Calculated properties

Within HSE06, Pt on Al's site in CuAu-ordered GaAlAs2 (space group P-4m2) (an ordered alloy) is found to have a distance between Pt and its nearest neighbor As in the +1 charge state of 2.40 Å, a Pt off-site displacement, q = +1 of 0.20 Å, a distance between Pt and its nearest neighbor As in the 0 charge state of 2.41 Å, a Pt off-site displacement, q = 0 of 0.17 Å, a distance between Pt and its nearest neighbor As in the -1 charge state of 2.43 Å and a Pt off-site displacement, q = -1 of 0.16 Å.